Simulation summary

| Compound | Symmetry | Case | Method | Remark | Result |
|---|---|---|---|---|---|
| orthorhombic F6NO2Sb | Cmmm | 2 GPa | r2SCAN+D3(BJ) | - | median optical excitation energy 11.79 eV |
| CuAu-I ordered As2GaIn | P-4m2 | - | r2SCAN+D3(BJ) | - | median optical excitation energy 3.816 eV |
| trigonal O2PbS2SrZn2 | P3m1 | under uniaxial strain of -2.4% in the [11-20] direction | rev-vdW-DF2 | - | median optical excitation energy 5.504 eV; strain energy 2.953 meV per atom; σ (uniaxial, tension positive) -1.962 GPa |
| monoclinic BiCu2Te4Y | P2/m | - | PBEsol | - | median optical excitation energy 2.731 eV |
| trigonal CsF6KTe | P312 | shear strain of +2.4% between the [0001] and [11-20] directions | PBEsol | - | median optical excitation energy 8.437 eV; strain energy 0.318 meV per atom; shear stress σ_s 0.178 GPa |
| monoclinic AgGaO8SSe | C2/m | C2/m-ordered, unlike-pair fraction 0% | r²SCAN | - | median optical excitation energy 10.55 eV; ΔE vs. Cm order 1.164 meV per atom |
| rhombohedral CaLa2O6Zr | R-3 | - | r²SCAN | - | median optical excitation energy 8.686 eV |
| cubic inverse perovskite Ca3GeO | - | +3% (001) biaxial strain, out-of-plane dimension fixed | HSE12s | doubtful | median optical excitation energy 2.720 eV |
| rhombohedral Cl3GeH4N | R3 | - | r2SCAN+D3(BJ) | - | median optical excitation energy 7.763 eV |
| orthorhombic H4I2NiO2 | Pmna | 2.5 GPa | GW (G0W0 from r2SCAN) | - | median optical excitation energy 9.938 eV |
| cubic BaKP | F-43m | - | PBEsol | - | median optical excitation energy 3.449 eV |
| RbNiO6I | P312 | - | PBEsol | doubtful: two programs disagree under PBEsol | median optical excitation energy 3.510 eV |